Computed values

## GeSb2Te4 (R3m)
PET-OMat-S (machine-learned potential) results
remark: doubtful: it includes the strain energy of another functional's geometry
ΔHf: -0.1 eV atom⁻¹
lab value: GeSb2Te4 (phase not stated): formation enthalpy -92 kJ/mol, or -0.136 eV/atom